formula	space group	method	shear modulus [GPa]	Young's modulus [GPa]
Co4Eu2GeP3	No. 99	r²SCAN	63	150
BiPb2TlSe4	No. 123	r²SCAN+rVV10	24	63
WZnN2	No. 160	r²SCAN	115	305
BiFr2H	No. 107	r²SCAN+rVV10	3	7
V10Si3O16	No. 166	r²SCAN+U	101	257
PtTa5C4	No. 194	PBEsol	141.3	368
Cr2Cu3F17	No. 2	r²SCAN+U+rVV10	13	35
MoBeO3	No. 4	r²SCAN	136	344